Compound  Case  Method  Remark  d_P-O (new bond, product state) [Å]
a-HfO2 slab with 6.7 surface OH per nm²  reaction O-H* + PH2(tBu) → O-PH(tBu)* + H2 (PH2(tBu) = (tert-butyl)phosphine), surface cell area 1.19 nm²  r2SCAN+rVV10  one patch of a glass that a learned potential made; other bonds change too  1.55